DFT results

Crystal	Space group	Theory	Remark	E_form [eV atom⁻¹]
TiWGe	P-62m	HSE06	doubtful: it includes the strain energy of another functional's geometry	-0.3
Y3PdCu2	P4/mmm	HSE06	-	-0.5
GaScAl2N4	Cm	PBEsol	-	-1.2
ordered InP0.25As0.75	Pmm2	PBEsol	-	-0.2